| Formula | System | Theory | Remark | Result |
|---|---|---|---|---|
| amorphous In-Ga-Zn oxide (In:Ga:Zn = 5:1:6) | O atom (of those within 4 Å) whose 1s level changes most at an O vacancy (charge 0) | r²SCAN with a full core hole | such values missed their lab check; a learned potential made the glass; some sites may ionize in a larger cell; some sites include a lasting rearrangement of the glass | 1σ dispersion of the change in X-ray absorption centroid position at the oxygen K edge over 26 sites 0.21 eV; 3-site average of the K-edge NEXAFS centroid shift for O bonded to 1 Ga and 3 Zn, with respect to the same atom in the defect-free cell 0.11 eV; O K-edge XAS centroid shift versus the same atom in the defect-free cell, averaged over 3 sites with 2 In, 1 Ga and 1 Zn neighbours -0.19 eV; 5-site average of the K-edge NEXAFS centroid shift for O bonded to 1 In and 3 Zn, with respect to the same atom in the defect-free cell -0.01 eV |
| InGaZnO4 quenched into the amorphous state at 3 K ps⁻¹ | O atom (of those within 4 Å) whose 1s level changes most at an O vacancy (charge 0) | r²SCAN with a full core hole | such values missed their lab check; a learned potential made the glass; some sites may ionize in a larger cell; some sites include a lasting rearrangement of the glass | 1σ dispersion of the change in X-ray absorption centroid position at the oxygen K edge over 31 sites 0.21 eV; 5-site average of the K-edge NEXAFS centroid shift for O bonded to 1 In and 2 Ga, with respect to the same atom in the defect-free cell 0.10 eV; O K-edge XAS centroid shift versus the same atom in the defect-free cell, averaged over 6 sites with 1 In, 1 Ga and 1 Zn neighbours -0.06 eV |